Simulation summary

GGA-PBE gives SrAl6ZrO12 (C2) a direction-averaged hole mass m_h (harmonic mean) of 2.737 m₀.
WC predicts that lutetium scandate (P3m1) has a direction-averaged hole mass m_h (harmonic mean) of 0.819 m₀.
LAK gives BiLuAl2O6 (I-42m) (pressure: 4 GPa) (remark: doubtful) a direction-averaged hole mass m_h (harmonic mean) of 1.387 m₀.
PBEsol+D3(BJ) gives sodium tetrathiostannate (P-421c) (+2% [110] uniaxial strain) a direction-averaged hole mass m_h (harmonic mean) of 1.062 m₀.
r²SCAN gives In2GaScN4 (Pm) a direction-averaged hole mass m_h (harmonic mean) of 0.443 m₀.
r²SCAN gives PZT 50/50 (P4/mmm) (fixed Ba2ZrTiO6 cell) a direction-averaged hole mass m_h (harmonic mean) of 0.499 m₀.
GGA-PBEsol gives CdMnZnSe3 (Imm2) (remark: not the ground state; doubtful: the gap is so narrow that the bands may be inverted) a direction-averaged hole mass m_h (harmonic mean) of 0.108 m₀.
DFT-LDA gives Ga3PAs2 (P3m1) (on the lattice of Al3PAs2) a direction-averaged hole mass m_h (harmonic mean) of 0.114 m₀.
WC predicts that Nb2O5 (Pbam) (-0.5% uniaxial strain along [010]) has a direction-averaged hole mass m_h (harmonic mean) of 4.029 m₀.
GGA-PBE gives GeTeO4 (Cmmm) a direction-averaged hole mass m_h (harmonic mean) of 0.541 m₀.
DFT-LDA predicts that molybdenum sulfide selenide (C2/m) (-2% equibiaxial strain in (100)) has a direction-averaged hole mass m_h (harmonic mean) of 0.945 m₀, a strain energy per atom of 12.63 meV atom⁻¹ and an average of the two in-plane principal stresses (tension taken as positive) of -5.670 GPa.
GLLB-SC gives TaVSe5 (Pm) (+2% biaxial strain in the (001) plane) a direction-averaged hole mass m_h (harmonic mean) of 1.363 m₀.
GGA-PBE predicts that Y2ZrO5 (C2/c) has a direction-averaged hole mass m_h (harmonic mean) of 2.961 m₀.
GGA-PBE predicts that YScIn2N4 (Fmmm) (+1.5% uniaxial strain along [010]) has a direction-averaged hole mass m_h (harmonic mean) of 0.489 m₀, a strain energy per atom of 1.604 meV atom⁻¹ and a uniaxial stress (+ tensile, − compressive) of 2.614 GPa.
GGA-PBE predicts that Te6O11Br2 (Cmcm) (+1.5% shear strain between [001] and [010]) has a direction-averaged hole mass m_h (harmonic mean) of 1.223 m₀, a strain energy per atom of 0.186 meV atom⁻¹ and a tangential stress of 0.235 GPa.
PBE+D3(BJ) gives HfZrSi2O8 (Pmm2) a direction-averaged hole mass m_h (harmonic mean) of 2.843 m₀.